## KSnSb [P63mc]
HSE06 results
ΔHf: -0.38 eV per atom

## BeHfF6 [R-3]
rev-vdW-DF2 results
ρ: 5.20 g/cc
energy relative to competing phases: 111 meV/atom

## paolovite (Pd2Sn)
r2SCAN results
ΔHf: -0.53 eV per atom

## Ba3MgTe2F4 [I-4m2]
r2SCAN with independent particles and HSE06's gap, at long wavelengths results
independent-particle birefringence Δn in the long-wavelength limit: 0.050
long-wavelength refractive index (IPA): 2.02

## RaNi2Ge [P63/mmc]
r2SCAN results
ρ(300 K) for 8 nm × 8 nm wire from r2SCAN: 22.6 uOhm cm

## Na5AsS4F2 [Amm2]
G0W0@r2SCAN results
lowest direct r2SCAN+G0W0 bandgap: 4.18 eV
difference between the direct and fundamental band gaps (G0W0 from r2SCAN): 0.07 eV

## LiLuPd2 [Fm-3m]
r2SCAN results
ΔHf: -0.72 eV per atom

## K2TiOF4 [P4mm]
HSE06 results
high-frequency dielectric constant: 2.16
lowest zone-center optical phonon frequency: 59 cm-1
highest Γ-point phonon frequency including LO–TO splitting: 875 cm-1